{"formula": "Ba5OS4", "sg": "I4, No. 79", "xc": "HSE", "calculated lowest direct bandgap [eV]": 3.32, "density ρ [g/cm³]": 4.48, "E_compound − E_competing phases [meV/atom]": 57}
{"formula": "Ho(SH)S", "sg": "P21/m", "xc": "HSE", "remark": "4f levels left out", "calculated lowest direct bandgap [eV]": 3.01, "calculated E_g (with SOC) [eV]": 2.97}
{"formula": "Sr7GeN6", "sg": "Pbcn", "xc": "HSE", "calculated lowest direct bandgap [eV]": 2.17}
{"formula": "Na2NiO2", "sg": "Cmc21, No. 36", "xc": "HSE06+D3", "calculated lowest direct bandgap [eV]": 4.26, "density ρ [g/cm³]": 4.10, "E_compound − E_competing phases [meV/atom]": -48}